Calculated properties

Calculations on the recoil ejection of Hf from the surface of reconstructed bare monoclinic HfO2(001) with O then replaced by S at 11.4 per nm² (Hf given 21.3 eV along the outward surface normal, 2 Hf-O and 5 Hf-S bonds to the rest of the surface, Δz = 1.36 Å below the highest atom, 1.06 nm² cell, 0 K, single run) with r2SCAN molecular dynamics yield a HfS2 exit angle relative to the normal as it clears the surface of 50 °, a lateral KE of the ejected HfS2 as it comes clear of 0.77 eV, a kinetic energy of HfS2 in its center-of-mass frame as it clears the surface of 4.19 eV, an E_kin of the slab at the instant the ejected HfS2 clears the surface of 2.97 eV and a maximum substrate atom displacement at the moment of HfS2 escape of 1.51 Å.